First-principles data

melt-quenched amorphous Co80B20 (at.%) by r2SCAN (remark: a learned potential made the glass) => density 8.385 g/cm³, mean coordination 12.1, mean bond length 2.394 Å, formation energy 0.0409 eV/atom
glassy As50Sb16Te34 by r2SCAN with HSE06's shift (remark: a learned potential made the glass; this method failed a lab check: Tauc gap, between like materials) => calculated Tauc gap 0.747 eV
amorphous B68Si32 oxide by r2SCAN+rVV10 (remark: a learned potential made the glass) => density 1.976 g/cm³, Young's modulus 25.0 GPa, mean coordination of the cations 3.31, mean bond length 1.463 Å, formation energy -2.67 eV/atom
glassy (SiO2)0.825(ZrO2)0.093(B2O3)0.031(CaO)0.052 by r2SCAN with HSE06's shift (remark: a learned potential made the glass) => calculated Tauc gap 6.17 eV, refractive index at 633 nm 1.518
glassy (ZnO)0.378(SiO2)0.324(WO3)0.216(Ga2O3)0.081 by r2SCAN (remark: a learned potential made the glass) => static dielectric constant 8.65
glassy B0.58Ca0.37Al0.05O0.604N0.474 by r2SCAN (remark: a learned potential made the glass) => static dielectric constant 9.44
glassy (Al2O3)0.575(SiO2)0.268(HfO2)0.157 by r2SCAN+rVV10 (remark: a learned potential made the glass) => density 3.822 g/cm³, Young's modulus 142 GPa, mean coordination of the cations 4.68, mean bond length 1.827 Å, formation energy -3.21 eV/atom
glassy Ge11Sb29Te15Se45 by r2SCAN (remark: a learned potential made the glass) => static dielectric constant 23.0
glassy (SiO2)0.936(Al2O3)0.037(B2O3)0.027 by r2SCAN (remark: a learned potential made the glass) => static dielectric constant 3.80
glassy Si40Se32S28 by r2SCAN+rVV10 (remark: a learned potential made the glass) => density 2.567 g/cm³, Young's modulus 16.9 GPa, mean coordination 2.80, mean bond length 2.239 Å, formation energy -0.428 eV/atom
glassy (TiO2)0.87(TeO2)0.13 by r2SCAN+rVV10 (remark: a learned potential made the glass) => density 4.176 g/cm³, Young's modulus 105 GPa, mean coordination of the cations 5.42, mean bond length 1.943 Å, formation energy -3.00 eV/atom
amorphous Si20As15S65 by r2SCAN+D3 (remark: a learned potential made the glass) => formation energy -0.428 eV/atom
glassy As7Sb20Se73 by r2SCAN+rVV10 (remark: a learned potential made the glass) => density 4.869 g/cm³, Young's modulus 17.8 GPa, mean bond length 2.538 Å, formation energy -0.0558 eV/atom
glassy (SiO2)0.621(Y2O3)0.214(Al2O3)0.166 by r2SCAN (remark: a learned potential made the glass) => static dielectric constant 8.92
glassy (SiO2)0.726(Y2O3)0.191(Al2O3)0.083 by r2SCAN with HSE06's shift (remark: a learned potential made the glass) => calculated Tauc gap 6.47 eV, refractive index at 633 nm 1.675
glassy P15Se25S60 by r2SCAN+rVV10 (remark: a learned potential made the glass) => density 2.596 g/cm³, Young's modulus 10.3 GPa, mean coordination 2.15, mean bond length 2.160 Å, formation energy 0.00152 eV/atom
amorphous Si64Y36 oxide by a learned potential => density 3.290 g/cm³, number density 70.62 atoms/nm³, mean coordination of the cations 4.884
glassy (SiO2)0.802(B2O3)0.102(Al2O3)0.096 by r2SCAN with HSE06's shift (remark: a learned potential made the glass) => calculated Tauc gap 7.31 eV, refractive index at 633 nm 1.476
glassy (SiO2)0.844(B2O3)0.156 by r2SCAN (remark: a learned potential made the glass) => static dielectric constant 3.62
glassy Ga13Te69Se18 by r2SCAN+rVV10 (remark: a learned potential made the glass) => density 5.471 g/cm³, Young's modulus 21.7 GPa, mean coordination 2.57, mean bond length 2.693 Å, formation energy -0.0835 eV/atom
glassy P15Te13Se72 by r2SCAN+rVV10 (remark: a learned potential made the glass) => density 4.238 g/cm³, Young's modulus 14.1 GPa, mean coordination 2.19, mean bond length 2.388 Å, formation energy 0.0699 eV/atom
glassy (Ta2O5)0.5(Bi2O3)0.25(Nb2O5)0.25 by r2SCAN+rVV10 (remark: a learned potential made the glass) => density 7.051 g/cm³, Young's modulus 73.1 GPa, mean coordination of the cations 5.76, mean bond length 2.059 Å, formation energy -2.67 eV/atom
glassy Si0.54B0.46O1.493N0.185 by r2SCAN+rVV10 (remark: a learned potential made the glass) => density 2.097 g/cm³, Young's modulus 53.1 GPa, mean coordination of the cations 3.51, mean bond length 1.537 Å, formation energy -2.53 eV/atom
amorphous Si74Sr26 oxide by HSE06 (remark: a learned potential made the glass) => calculated gap with tail states 5.28 eV
glassy B0.34Y0.3Si0.19Al0.17O1.478N0.078 by r2SCAN+rVV10 (remark: a learned potential made the glass) => density 3.519 g/cm³, Young's modulus 92.6 GPa, mean coordination of the cations 4.60, mean bond length 1.913 Å, formation energy -3.07 eV/atom
glassy (SiO2)0.667(K2O)0.2(B2O3)0.087(Na2O)0.047 by r2SCAN (remark: a learned potential made the glass) => static dielectric constant 5.53
glassy P10Te64Se26 by r2SCAN with HSE06's shift (remark: a learned potential made the glass; this method failed a lab check: Tauc gap, between like materials) => calculated Tauc gap 0.741 eV
glassy (Nb2O5)0.71(Bi2O3)0.29 by r2SCAN+rVV10 (remark: a learned potential made the glass) => density 5.541 g/cm³, Young's modulus 63.6 GPa, mean coordination of the cations 5.69, mean bond length 2.079 Å, formation energy -2.52 eV/atom
amorphous Hf82Lu18 oxide by r2SCAN with HSE06's shift (remark: a learned potential made the glass) => calculated Tauc gap 5.41 eV, refractive index at 633 nm 2.083
glassy (SiO2)0.699(B2O3)0.157(Al2O3)0.048(ZrO2)0.096 by r2SCAN with HSE06's shift (remark: a learned potential made the glass) => calculated Tauc gap 6.32 eV, refractive index at 633 nm 1.529
amorphous Co73B21Ta6 by r2SCAN (remark: a learned potential made the glass) => density 9.248 g/cm³, mean coordination 12.1, mean bond length 2.423 Å, formation energy -0.00293 eV/atom
glassy Si46N46H8 (at.%, mass density 2.984 g cm⁻³) by r2SCAN+rVV10 (remark: a learned potential made the glass) => Young's modulus 237 GPa, mean bond length 1.832 Å, formation energy -0.788 eV/atom, pressure 3.0 GPa